We ran HSE06 (partly with r²SCAN force constants) + T-matrix and Boltzmann transport on interstitial O in zinc-blende GaAs in F-43m (charge -2, no free-carrier scattering, 1e20 defects/cm³) (remark: the same calculation in r2SCAN missed its lab check on dopants that give free carriers; the defect's scattering is probably a little low) and found that its ⟨τ<sub>ph</sub>-def⁻¹⟩ at 0.5 THz is 0.061 ns⁻¹, its ⟨τ<sub>ph</sub>-def⁻¹⟩ at 1 THz is 1.2 ns⁻¹, its ⟨τ<sub>ph</sub>-def⁻¹⟩ at 1.5 THz is 9.9 ns⁻¹, its ⟨τ<sub>ph</sub>-def⁻¹⟩ at 2 THz is 83 ns⁻¹, its ⟨τ<sub>ph</sub>-def⁻¹⟩ at 3 THz is 67 ns⁻¹ and its ⟨τ<sub>ph</sub>-def⁻¹⟩ at 4 THz is 74 ns⁻¹.